- Cu₇Ge [Fm3̄m, #225]: LDA volume 11.3 Å³/atom
- Ti2CuSi2 [P4/mnc]: r2SCAN formation energy -0.58 eV/atom